crystal; symmetry; case; theory; remark; result
NiSi2; Fm-3m; Co substituting for Ni, 1 in 16; LDA; doubtful; density of states within about 0.4 eV of the Fermi level 0.310 states/eV per atom
beta-tin Si; I41/amd; -; PBEsol; -; density of states within about 0.4 eV of the Fermi level 0.384 states/eV per atom
CuCo₃; P6̄m2; -; r2SCAN; -; "density of states within about 0.4 eV of the Fermi level 0.815 states/eV per atom; spin polarisation near the Fermi level -66.82 %; largest spin moment on one atom 1.918 μB"
Cr₂Ti₃Hf₃N₈; Immm; -; r2SCAN; -; "density of states within about 0.4 eV of the Fermi level 0.368 states/eV per atom; spin polarisation near the Fermi level 8.51 %; largest spin moment on one atom 2.880 μB; energy of mixing from Ti3CrN4 and Hf3CrN4 in the P4/mmm structure 12.24 meV/atom"
Al₂NiNb; I4̄m2; Sn-for-Al substitution (Sn_Al) (site 1 of 2), 1 of 18 replaced; r2SCAN; -; density of states within about 0.4 eV of the Fermi level 0.804 states/eV per atom
ordered W₀.₅Mo₀.₅N; P3m1; -; r2SCAN; -; density of states within about 0.4 eV of the Fermi level 0.342 states/eV per atom
Hf2TiC3; P-3m1; B substituting for C (next to 3 Hf and 3 Ti), 1 in 12; PW91; -; density of states within about 0.4 eV of the Fermi level 0.188 states/eV per atom
Hf2CoCu; P4/mmm; neutral Hf vacancy, 32-atom cell; r2SCAN; -; density of states within about 0.4 eV of the Fermi level 0.733 states/eV per atom